Crystal	Case	Theory	Remark	Lowest segregation energy relative to the same kind of site in bulk CoSi₂ (negative if bound) [eV]
molybdenum on the Co sublattice at the Σ11 (113)[11̄0] symmetric tilt grain boundary in fluorite CoSi₂	1.07 solute atoms per nm²	r²SCAN	not checked against measurements	-2.19